First-principles data

Within WC, a neutral P self-interstitial in GaIn2P3 (Pmn21) (24-atom supercell) is found to have a calculated gap between filled and empty levels of 0.000 eV. Within DD-r2SCANH, Mg substituting for Al (site 3 of 3) in In2Ga2Al3N7 (Cm) (1 in 6) is found to have a calculated gap between filled and empty levels of 0.000 eV and a largest spin moment on one atom of 0.185 μB. A neutral W vacancy (site 2 of 3) in W3MoSSe7 (Pm) (24-atom cell) was studied in HSE06 hybrid DFT, where its calculated gap between filled and empty levels equals 0.000 eV. Within HSE06 hybrid DFT, a Te-on-Cu substitution in chalcopyrite copper gallium sulfide (sublattice concentration 1/8) is found to have a calculated gap between filled and empty levels of 0.978 eV, a net spin moment of the cell of 1 μB and a largest spin moment on one atom of 0.236 μB. A Co-on-Cu substitution in stannite-type copper zinc germanium sulfide (sublattice concentration 1/10) was studied in HSE06 hybrid DFT, where its calculated gap between filled and empty levels equals 0.928 eV, its net spin moment of the cell equals 2 μB and its largest spin moment on one atom equals 1.889 μB. Within r2SCAN+rVV10, a Zn-on-Ga substitution in GaHg2CuSe4 (I-4) (sublattice concentration 1/5) is found to have a calculated gap between filled and empty levels of 0.000 eV. Within mBEEF, Se substituting for N in Ga4NP2As (Pm) (1 in 4) is found to have a calculated gap between filled and empty levels of 0.000 eV. Within HSE06 hybrid DFT, a Ni-on-Ti substitution in rutile titanium dioxide (sublattice concentration 1/16) is found to have a calculated gap between filled and empty levels of 1.880 eV.